Computed values

When a two-dimensional (2D) nanosheet of ordered InTe₀.₅Se₀.₅ (R3m) (1-layer-thick film) is calculated with PBE+D3(BJ) (remark: doubtful), the ionization potential is 5.30 eV.
We ran HSE06@PBE on a neutral Mg-on-Zn antisite defect in ordered Mg₀.₅Cd₀.₂₅Zn₀.₂₅S (R3m) (calculated in a cell of 32 atoms) and found that its theoretical largest energy gap near the Fermi level is 3.026 eV and its theoretical energy separation between the highest filled and lowest empty states is 3.026 eV.
When ordered Si₀.₅Sn₀.₅ (Pmma) is calculated with HSE06, the theoretical band gap is 0.22 eV.
When a slab cut parallel to the (001) plane of FeB (with a thickness of about 8 Å) is calculated with r2SCAN, the theoretical band gap is 0.00 eV.